Calculated properties

Formula & System & Theory & Remark & Result \\
\hline
ZrO2 (Pca2₁) doped with Ce at 9.38% of the cation sublattice & zero external stress, random alloy modelled by one Zr29Ce3O64 SQS & r²SCAN+rVV10 & - & volume per cation site 34.62 Å³; mean polar displacement of the anions from their fluorite sites 0.271 Å \\
AlN (wurtzite), Sc content 41.7% of cation sites & (0001) film, ε_xx = ε_yy = +2%, single SQS cell (Al28Sc20N48) & r²SCAN+rVV10 & - & volume per cation site 23.61 Å³; c/a ratio 1.420; mean internal parameter u 0.4192; mean in-plane stress (positive if tensile) 3.6 GPa \\
polar HfO2 (Pca2_1, No. 29) with 12.5% overall cation-site Y occupancy built up by successively filling adjacent cation layers parallel to the bc plane and 3.12% of the O positions left empty to compensate & unstrained Hf28Y4O62 supercell & r²SCAN+rVV10 & - & volume per cation site 33.81 Å³; mean polar displacement of the anions from their fluorite sites 0.240 Å \\
h-BN-like Ga0.75Sc0.25N with 2.08% Y substitution on the cation sublattice, layers constrained to be planar & zero external stress, random alloy modelled by one Ga35Sc12YN48 SQS & r²SCAN+rVV10 & - & volume per cation site 23.30 Å³; c/a ratio 1.333 \\
Hf0.5Zr0.5O2 (Pca2₁) doped with Ti at 6.25% of the cation sublattice & (001) film, ε_xx = ε_yy = +1%, single SQS cell (Hf15Zr15Ti2O64) & r²SCAN+rVV10 & - & volume per cation site 33.72 Å³; mean polar displacement of the anions from their fluorite sites 0.264 Å; mean in-plane stress (positive if tensile) 3.9 GPa \\
aluminum-doped tetragonal HfO2 (space group P42/nmc) with Al on 18.8% of its cation sites and compensating vacancies on 4.69% of its O sites & zero external stress, random alloy modelled by one Hf26Al6O61 SQS & r²SCAN+rVV10 & the tetragonal cell is distorted, and is tetragonal only on average & volume per cation site 32.20 Å³ \\
O-deficient orthorhombic Pca2_1 Hf0.5Zr0.5O2 with uncompensated vacancies on 1.56% of the O sites & at zero stress, one Hf16Zr16O63 SQS realization, spatially uniform switching, roles of polar and spacer layers exchanged & r²SCAN+rVV10 & - & volume per cation site (at the transition state) 33.49 Å³; calculated band gap (at the transition state) 1.66 eV \\
layered hexagonal (held flat) Al0.67Sc0.33N with Ti on 2.08% of the cation sites and C on 2.08% of the anion sites & stress-free, one quasi-random Al31Sc16TiCN47 cell & r²SCAN+rVV10 & - & volume per cation site 21.91 Å³; c/a ratio 1.249 \\
zinc blende GaN with Mg on 8.33% of the cation sites and Zr on 8.33% of the cation sites & stress-free, one quasi-random Ga40Mg4Zr4N48 cell & r²SCAN+rVV10 & - & volume per cation site 23.51 Å³ \\
polar orthorhombic (Pca21) ZrO2 with Ca on 3.12% of the cation sites and Mo on 3.12% of the cation sites & stress-free, one quasi-random Zr30CaMoO64 cell, uniform polarization reversal with the polar and spacer layers swapping roles & r²SCAN+rVV10 & - & volume per cation site (at the transition state) 34.16 Å³; calculated band gap (at the transition state) 2.44 eV \\
AlN (wurtzite), Gd content 16.7% of cation sites & (0001) film, ε_xx = ε_yy = -1%, single SQS cell (Al40Gd8N48), lowest unconstrained switching pathway found, 48 f.u. switched & r²SCAN+rVV10 & 4f levels left out & volume per cation site (at the transition state) 23.20 Å³; c/a ratio (at the transition state) 1.642; calculated band gap (at the transition state) 3.31 eV \\
Mg/Si co-doped zinc-blende GaN (4.17% Mg and 4.17% Si, as fractions of cation sites) & zero external stress, random alloy modelled by one Ga44Mg2Si2N48 SQS & r²SCAN+rVV10 & - & volume per cation site 22.52 Å³ \\
ZrO2 in the antipolar Pbca structure with a cation-site Sn doping level of 6.25% & zero external stress, random alloy modelled by one Zr30Sn2O64 SQS & r²SCAN+rVV10 & - & volume per cation site 33.58 Å³ \\
rock salt AlN with Zr on 12.5% of the cation sites and compensating vacancies on 4.17% of the cation sites & stress-free, one quasi-random Al40Zr6N48 cell & r²SCAN+rVV10 & - & volume per cation site 17.69 Å³ \\
polar orthorhombic (Pca21) ZrO2 with Ti on 18.8% of the cation sites & stress-free, one quasi-random Zr26Ti6O64 cell, uniform polarization reversal through the tetragonal structure & r²SCAN+rVV10 & - & volume per cation site (at the transition state) 33.30 Å³; calculated band gap (at the transition state) 3.36 eV \\
held-flat layered hexagonal AlN with O on the anion sublattice (12.5% of sites) and compensating vacancies on the cation sublattice (4.17% of sites) & unstrained Al46N42O6 supercell & r²SCAN+rVV10 & - & volume per cation site 19.26 Å³; c/a ratio 1.250 \\